Simulation summary

Within RPBE on rescaled r²SCAN geometries, the Cl_i defect in Al3Ni2 [P-3m1] (ground-state site, Cl source gas: Cl2) (remark: not checked against measurements; the lowest interstitial has a host atom off its site, which may take a high barrier to reach; in the undisturbed crystal it would dissolve less, bind to vacancies much more strongly and perhaps move faster) is found to have an E_sol (no ZPE) of 2.03 eV and an E_sol incl. r2SCAN ZPE of 2.05 eV.